Computed values

Task: estimate the r2SCAN result for Sn3S2Se (C2/m) (C2/m order) (remark: doubtful: it includes the strain energy of another functional's geometry).
Answer: energy relative to the Immm ordering -2.047 meV/atom

Task: estimate the revPBE result for ordered Ge0.25Si0.75O2 (Pmm2, No. 25) (remark: doubtful: it includes the strain energy of another functional's geometry).
Answer: energy relative to the Immm ordering 4.220 meV/atom

Q: What does PW91 give for TaNb2C3 (C2/c, No. 15) (remark: doubtful: it includes the strain energy of another functional's geometry)?
A: The energy relative to the Immm ordering is 0.588 meV/atom.

Q: What does SevenNet-0 (machine-learned potential) give for ordered Hf0.75Ti0.25O2 (Cmmm, No. 65)?
A: The energy relative to the Immm ordering is -1.803 meV/atom.